{"formula": "K₂MnCl₅", "sg": "Pnma, orthorhombic", "xc": "r2SCANh", "r²SCANh bandgap Eg [eV]": 1.83, "difference between the direct and fundamental band gaps (r2SCANh) [eV]": 0.00}
{"formula": "Li₂CrO₃", "sg": "C2/m, monoclinic", "xc": "r2SCANh", "r²SCANh bandgap Eg [eV]": 1.84, "difference between the direct and fundamental band gaps (r2SCANh) [eV]": 0.04}